Within ωB97M-V//ωB97X-D3(BJ), the gas-phase ion-pair formation e⁻ + CH2FO → HCHO⁺ + F⁻ + e⁻ (parent molecule: fluoromethoxy radical) (remark: not checked against measurements) is found to have a thermochemical threshold at 0 K of 9.32 eV. the gas-phase dissociative ionization e⁻ + ZnMe(NEtMe) → ZnMe⁺ + NEtMe + 2 e⁻ was studied in r2SCAN-D4//ωB97X-D3(BJ) (remark: not checked against measurements), where its thermochemical threshold at 0 K equals 10.25 eV. the gas-phase dissociative ionization e⁻ + Ru(CO)4(thf) → Ru(CO)3(thf)⁺ + CO + 2 e⁻ (thf: tetrahydrofuran) was studied in ωB97M-V//ωB97X-D3(BJ) (remark: not checked against measurements; far from the other functionals), where its thermochemical threshold at 0 K equals 7.37 eV. Within PBE0-D3(BJ)//ωB97X-D3(BJ), the gas-phase dissociative ionization e⁻ + GaPhCl2 → GaCl2⁺ + Ph + 2 e⁻ (remark: not checked against measurements) is found to have a thermochemical threshold at 0 K of 11.73 eV. Within B2GP-PLYP-D3(BJ)//ωB97X-D3(BJ), the gas-phase dissociative ionization e⁻ + Ge(iPr)Cl3 → GeCl3⁺ + iPr + 2 e⁻ (remark: not checked against measurements) is found to have a thermochemical threshold at 0 K of 11.65 eV. the YH2⁺ + NH2 + 2e⁻ channel in electron ionization of gas-phase YH2(NH2) was studied in r2SCAN-D4//ωB97X-D3(BJ) (remark: not checked against measurements), where its thermochemical threshold at 0 K equals 10.40 eV. Within ωB97M-V//ωB97X-D3(BJ), the gas-phase dissociative ionization e⁻ + Hf(MeCp)2Me(OMe) → Hf(MeCp)2Me + OCH3⁺ (rearranged) + 2 e⁻ (remark: not checked against measurements) is found to have a thermochemical threshold at 0 K of 11.79 eV. the gas-phase dissociative electron attachment e⁻ + Si(allyl)Me3 → Si(allyl)Me2 + CH3⁻ was studied in PBE0-D3(BJ)//ωB97X-D3(BJ) (remark: not checked against measurements), where its thermochemical threshold at 0 K equals 3.70 eV. dissociative electron attachment to gas-phase MgBr(OH) yielding Br⁻ and Mg(OH) was studied in B2GP-PLYP-D3(BJ)//ωB97X-D3(BJ) (remark: not checked against measurements), where its thermochemical threshold at 0 K equals 0.89 eV. dissociative electron ionisation of an isolated OsOF2 molecule giving neutral OsF2, O⁺ and 2 outgoing electrons was studied in CCSD(T)//ωB97X-D3(BJ) (remark: not checked against measurements; a large triples correction), where its thermochemical threshold at 0 K equals 19.13 eV. the HfCl(OH)2⁺ + OH + 2e⁻ channel in electron ionization of gas-phase HfCl(OH)3 was studied in CCSD(T)//ωB97X-D3(BJ) (remark: not checked against measurements), where its thermochemical threshold at 0 K equals 12.62 eV. the gas-phase ion-pair formation e⁻ + GeH3(SMe) → GeH3⁺ + SMe⁻ + e⁻ was studied in CCSD(T)//ωB97X-D3(BJ) (remark: not checked against measurements), where its thermochemical threshold at 0 K equals 9.32 eV. the gas-phase dissociative electron attachment e⁻ + ZnMe(Me-amd) → Zn(Me-amd)⁻ (rearranged) + CH3 (Me-amd: N,N'-dimethylacetamidinato) was studied in PBE0-D3(BJ)//ωB97X-D3(BJ) (remark: not checked against measurements), where its thermochemical threshold at 0 K equals 1.77 eV. Within r2SCAN-D4//ωB97X-D3(BJ), dissociative electron attachment to gas-phase AlCl2(NC4H8) yielding Cl⁻ and AlCl(NC4H8) (ligand: pyrrolidino) (remark: not checked against measurements) is found to have a thermochemical threshold at 0 K of 1.44 eV. the gas-phase dissociative ionization e⁻ + SeH(iPr) → Se(iPr) + H⁺ + 2 e⁻ was studied in ωB97M-V//ωB97X-D3(BJ) (remark: not checked against measurements), where its thermochemical threshold at 0 K equals 16.63 eV. Within ωB97M-V//ωB97X-D3(BJ), the gas-phase dissociative ionization e⁻ + W(CO)4 → W(CO)3 + CO⁺ + 2 e⁻ (remark: not checked against measurements) is found to have a thermochemical threshold at 0 K of 16.02 eV. Within B2GP-PLYP-D3(BJ)//ωB97X-D3(BJ), the gas-phase ion-pair formation e⁻ + AsF → As⁺ + F⁻ + e⁻ (remark: not checked against measurements; an atom's spin-orbit lowering may be too small) is found to have a thermochemical threshold at 0 K of 10.50 eV. Within r2SCAN-D4//ωB97X-D3(BJ), the gas-phase dissociative ionization e⁻ + AlMe2(PH3) → AlMe(PH3) + CH3⁺ + 2 e⁻ (remark: not checked against measurements) is found to have a thermochemical threshold at 0 K of 12.52 eV. Within r2SCAN-D4//ωB97X-D3(BJ), the gas-phase dissociative ionization e⁻ + AsMe2Ph → AsMePh + CH3⁺ + 2 e⁻ (remark: not checked against measurements) is found to have a thermochemical threshold at 0 K of 12.53 eV. Within ωB97M-V//ωB97X-D3(BJ), the gas-phase dissociative electron attachment e⁻ + Zr(MeCp) → Zr + MeCp⁻ (remark: not checked against measurements; a ground state's spin is unsure; an atom's spin-orbit lowering may be too small) is found to have a thermochemical threshold at 0 K of 2.28 eV. the gas-phase dissociative electron attachment e⁻ + SiMe(vinyl) → Si(vinyl) + CH3⁻ was studied in ωB97M-V//ωB97X-D3(BJ) (remark: not checked against measurements), where its thermochemical threshold at 0 K equals 3.16 eV. dissociative electron attachment to gas-phase PtOCl2 yielding Cl⁻ and PtOCl was studied in ωB97M-V//ωB97X-D3(BJ) (remark: not checked against measurements; a ground state's spin is unsure; spin-contaminated), where its thermochemical threshold at 0 K equals -1.51 eV. the gas-phase ion-pair formation e⁻ + GeCl2(NMe2)2 → GeCl2(NMe2)⁻ + NMe2⁺ + e⁻ was studied in B2GP-PLYP-D3(BJ)//ωB97X-D3(BJ) (remark: not checked against measurements; a ground state's spin is unsure; the ion is taken intact, though it has a lower isomer), where its thermochemical threshold at 0 K equals 8.88 eV. dissociative electron ionisation of an isolated TeF4 molecule giving neutral TeF3, F⁺ and 2 outgoing electrons was studied in ωB97M-V//ωB97X-D3(BJ) (remark: not checked against measurements), where its thermochemical threshold at 0 K equals 21.76 eV.